PBEsol on rescaled r²SCAN geometries gives a self-supporting film (orientation (111), thickness 0.87 nm) of orthorhombic TiSi$_{2}$ (Fddd) (with a the shortest axis and c the longest, 14 atomic layers, both faces Si-terminated and cut 0.28 Å above the next Si layer, with 4.4 H atoms/nm² adsorbed in an ordered layer on the top face, 300 K, current along [10-1]) (remark: not checked against measurements) a ballistic conductance per unit width of 3.80 G₀/nm, a G$_{ballistic}$/A of 0.340 ×10¹⁵ S/m², an area-normalized ballistic conductance relative to bulk of 0.581 and a conductivity relative to bulk at the same constant relaxation time of 0.355.
r²SCAN on rescaled PBEsol geometries gives a self-supporting film (orientation (11-20), thickness 1.84 nm) of hexagonal Co (P6$_{3}$/mmc) (15 atomic layers, 300 K, current along [1-100]) (remark: not checked against measurements; a lower magnetic state may have been missed) a ballistic conductance per unit width of 21.1 G₀/nm, a G$_{ballistic}$/A of 0.881 ×10¹⁵ S/m², an area-normalized ballistic conductance relative to bulk of 0.856, a conductivity relative to bulk at the same constant relaxation time of 0.813 and a percentage of ballistic conductance carried by majority-spin electrons of 54 %.
PBEsol + non-self-consistent spin-orbit coupling on rescaled r²SCAN geometries predicts that a self-supporting film (orientation (010), thickness 4.71 nm) of orthorhombic ZrSi$_{2}$ (Cmcm) (31 atomic layers, both faces Si-terminated and cut 2.14 Å above the next Zr layer, 300 K, current along [001]) (remark: not checked against measurements) has a ballistic conductance per unit width of 22.2 G₀/nm, a G$_{ballistic}$/A of 0.369 ×10¹⁵ S/m², an area-normalized ballistic conductance relative to bulk of 0.979 and a conductivity relative to bulk at the same constant relaxation time of 0.856.
DFT (r2SCAN) predicts that a self-supporting film (orientation (101), thickness 2 nm) of tetragonal Al$_{3}$Zr (I4/mmm) (D023 structure, 41 atomic layers, both faces Al-terminated and cut 0.49 Å above the next Al layer, 300 K, current along [010]) (remark: not checked against measurements) has a conductance per unit width in the ballistic limit (Fermi energy shifted by -0.2 eV) of 9.19 G₀/nm, a conductance per unit width in the ballistic limit (Fermi energy shifted by -0.1 eV) of 10.1 G₀/nm, a conductance per unit width in the ballistic limit (Fermi energy shifted by +0.1 eV) of 8.74 G₀/nm and a conductance per unit width in the ballistic limit (Fermi energy shifted by +0.2 eV) of 8.00 G₀/nm.
RPBE on rescaled PBEsol geometries predicts that a self-supporting film (orientation (110), thickness 1.84 nm) of cubic Ni (Fm-3m) (15 atomic layers, 300 K, current along [1-10]) (remark: not checked against measurements) has a conductance per unit width in the ballistic limit (Fermi energy shifted by -0.2 eV) of 32.0 G₀/nm, a conductance per unit width in the ballistic limit (Fermi energy shifted by -0.1 eV) of 33.8 G₀/nm, a conductance per unit width in the ballistic limit (Fermi energy shifted by +0.1 eV) of 37.9 G₀/nm and a conductance per unit width in the ballistic limit (Fermi energy shifted by +0.2 eV) of 35.3 G₀/nm.
DFT (r2SCAN) predicts that a self-supporting film (orientation (100), thickness 1.34 nm) of cubic TaC (Fm-3m) (6 atomic layers, 300 K, current along [011]) (remark: not checked against measurements) has a conductance per unit width in the ballistic limit (Fermi energy shifted by -0.2 eV) of 16.1 G₀/nm, a conductance per unit width in the ballistic limit (Fermi energy shifted by -0.1 eV) of 16.6 G₀/nm, a conductance per unit width in the ballistic limit (Fermi energy shifted by +0.1 eV) of 17.3 G₀/nm and a conductance per unit width in the ballistic limit (Fermi energy shifted by +0.2 eV) of 18.7 G₀/nm.
DFT (r2SCAN) predicts that a self-supporting film (orientation (101), thickness 1.86 nm) of tetragonal Ru$_{2}$Al$_{3}$ (I4/mmm) (31 atomic layers, both faces Al-terminated and cut 0.58 Å above the next Al layer, 300 K, current along [010]) (remark: not checked against measurements) has a conductance per unit width in the ballistic limit (Fermi energy shifted by -0.2 eV) of 13.7 G₀/nm, a conductance per unit width in the ballistic limit (Fermi energy shifted by -0.1 eV) of 13.9 G₀/nm, a conductance per unit width in the ballistic limit (Fermi energy shifted by +0.1 eV) of 11.3 G₀/nm and a conductance per unit width in the ballistic limit (Fermi energy shifted by +0.2 eV) of 9.85 G₀/nm.
RPBE on rescaled r²SCAN geometries gives a self-supporting film (orientation (100), thickness 0.8 nm) of tetragonal CuAl$_{2}$ (I4/mcm) (8 atomic layers, both faces Al-terminated and cut 1.09 Å above the next Al layer, with 3.5 N atoms/nm² adsorbed in an ordered layer on the top face, 300 K, current along [001]) (remark: not checked against measurements; partly reconstructed from the ideal cut) a conductance per unit width in the ballistic limit (Fermi energy shifted by -0.2 eV) of 4.92 G₀/nm, a conductance per unit width in the ballistic limit (Fermi energy shifted by -0.1 eV) of 5.37 G₀/nm, a conductance per unit width in the ballistic limit (Fermi energy shifted by +0.1 eV) of 4.75 G₀/nm and a conductance per unit width in the ballistic limit (Fermi energy shifted by +0.2 eV) of 4.57 G₀/nm.